| compound | system | functional | remark | equilibrium defect charge for any Fermi-level position in the band gap of 4H-SiC [e] |
|---|---|---|---|---|
| O vacancy near the interface of nitrided SiO2 on 4H-SiC(11-20) | 2.0 Å from interface 1 in a-SiO₂, coordinated by 2 Si | HSE06 hybrid DFT | one site in one model; shallow levels aren't counted | 0.00 |